Simulation summary

We ran r2SCANh on BiSbSTeSe [Cm] and found that its calculated bandgap energy is 0.66 eV.

When ilmenite CdSnO3 [R-3] (-1.5% uniaxial strain along [11-20]) is calculated with evGW0@r2SCAN, the calculated bandgap energy is 2.73 eV. In the lab, unstrained CdSnO3 (ilmenite, R-3) shows a band gap of 3.07 eV.

When ordered CdSe0.5Te0.5 [No. 160] is calculated with PBEsol0, the calculated bandgap energy is 1.56 eV.

When SrLuAuS3 [No. 63] is calculated with PBEsol+D3, the calculated bandgap energy is 1.54 eV.